Simulation summary

| formula | symmetry | case | theory | remark | result |
|---|---|---|---|---|---|
| UCu5 | F-43m, No. 216 | V_U^{0} center, 24-atom cell | HSE | doubtful: the cells may be in different spin or electronic states, so their differences needn't come from the stated change | net spin moment of the cell 6.532 μB |
| CsYSnCl6 | P312, No. 149 | Se_Cl center, 5.56% Se | GGA-PBEsol | - | net spin moment of the cell 1 μB; largest spin moment on one atom 0.233 μB |